Simulation summary

Ti2AuBe2 (space group P4/mbm, no. 127), (201) facet / DFT (PBEsol) / specific surface energy: 2.5 J/m2
Ca3As4 (space group Fdd2, no. 43) / HSE06 hybrid DFT / computed min. direct gap: 1.26 eV / computed band gap in the presence of spin-orbit coupling: 0.95 eV
Ca6MoO8 (space group Fm-3m) / r2SCAN+U / shear modulus: 72 GPa / Young's modulus of elasticity: 178 GPa
Sr3Ga3SbSi2O14 (space group P321, no. 150) / r2SCAN meta-GGA / mean atomic volume: 13 Å³/atom
Ir3Al5 (space group C2/c, no. 15) / r2SCAN meta-GGA / mean formation energy of a set of vacancies: 1.18 eV
Mo3N2 (space group Immm, no. 71), (010) facet / r2SCAN meta-GGA / work function Φ: 4.5 eV
NaSrMnH6 (space group F-43m) / r2SCAN meta-GGA / theoretical density: 2.81 g/cc / energy relative to competing phases: -15 meV/atom / cohesive energy per atom: 2.58 eV atom⁻¹
Rh2Ge (space group Fm-3m) / r2SCAN meta-GGA / theoretical density: 9.97 g/cc / energy relative to competing phases: 60 meV/atom / cohesive energy per atom: 5.33 eV atom⁻¹ / total DOS at the Fermi energy: 0.59 per eV per atom [observed: Rh2Ge (Pnma): density = 11.4 g/cm³ (experimental, not X-ray)]
Pd4Ag3 (space group R-3m, no. 166), (10-17) facet / r2SCAN meta-GGA (remark: on (10−17), with the saddle 0.32 eV below the gas) / DFT-r2SCAN reaction barrier for O2 dissociation starting from the free molecule and clean surface: 0.00 eV
Ca2TaN3 (space group C2/c), (001) surface / r2SCAN meta-GGA / specific surface energy: 1.2 J/m2
Sc17OsMo3O36 (space group P1, no. 1) / r2SCAN meta-GGA (remark: the magnetic order is undecided) / largest local moment: 1.19 μ_B / saturation magnetic polarisation J_s: 0.02 T / energy gain of the FM state over the most stable alternative spin configuration: 1 meV per magnetic atom
Nb10C7 (space group C2/m), interstitial B / r2SCAN meta-GGA / E_bind (single B interstitial): 1.52 eV / ΔV on adding one B atom: 2.6 Å³ / ΔM_tot of the cell on adding one B atom: 0.00 μ_B
Ag2In2TeS3 (space group C2), (101) surface / r2SCAN meta-GGA / specific surface energy: 0.4 J/m2
rhenium disilicide (space group I4/mmm, no. 139) / r2SCAN+rVV10 / theoretical density: 10.33 g/cc / cohesive energy per atom: 6.05 eV atom⁻¹ / total DOS at the Fermi energy: 0.393 per eV per atom [observed: density = 10.71 g/cm³ (tetragonal, MoSi2 type)]
Lu7CoW8O32 (space group C2, no. 5) / r2SCAN+U / theoretical density: 9.60 g/cc / energy relative to competing phases: 25 meV/atom
chalcopyrite ZnGeSb2, (110) facet / r2SCAN meta-GGA (remark: on (110), nearest to Sb and Zn) / r2SCAN energy of N2 fragments coadsorbed on neighboring sites: 2.51 eV